Formula  Symmetry  System  Method  Remark  Result
baddeleyite-type HfO$_2$  -  F$_{\mathrm{O}}$-Va$_{\mathrm{Hf}}$ pair  HSE06  the host may rearrange around F_O–v_Hf(+1); the host may rearrange around F_O–v_Hf(0)  charge-state transition level (0/1+) referenced to the VBM 1.13 eV; charge-state transition level (0/1+) under the CBM 4.56 eV
ordered Cd$_{0.75}$Zn$_{0.25}$Se  P-43m  Se$_{\mathrm{i}}$ center  r2SCAN+rVV10 with HSE06 band edges  -  PL band width W(300 K) for electron capture by the +1 state 0.27 eV
bixbyite In$_2$O$_3$  -  Ga$_{\mathrm{In}}$-F$_{\mathrm{i}}$ pair  PBE0  Ga_In–F_i(+1) can rearrange into a lower defect; Ga_In–F_i(+1) is lower with its parts further apart; Ga_In–F_i can rearrange into a lower defect; F_i(+1) can rearrange into a lower defect; F_i can rearrange into a lower defect  E$_b$ (Ga$_{\mathrm{In}}^{×}$ + F$_{\mathrm{i}}^{•}$ -> (Ga$_{\mathrm{In}}$–F$_{\mathrm{i}}$)$^{•}$, positive if bound) 0.39 eV
antiperovskite Mn$_3$CuN  -  (111)-oriented surface, Mn$_3$Cu termination above N  r²SCAN  -  work function φ 4.5 eV